First-principles data

Task: estimate the r²SCAN+D3(BJ) result for Hf₅NbC₆ (No. 164).
Answer: DOS near EF (about ±0.4 eV) 0.186 states/eV per atom

Q: What does rev-vdW-DF2 give for a neutral Ga vacancy (site 3 of 4) in Ga4Al2N5P (P3m1) (36-atom cell)?
A: The DOS near EF (about ±0.4 eV) is 0.067 states/eV per atom.

Q: What does GGA-PBE give for a V(Pt)[0] center (site 2 of 3) in IrPt₇ (No. 65) (32-atom supercell)?
A: The DOS near EF (about ±0.4 eV) is 1.445 states/eV per atom.

Q: What does LDA give for Cu₂OSe (No. 115)?
A: The DOS near EF (about ±0.4 eV) is 0.414 states/eV per atom.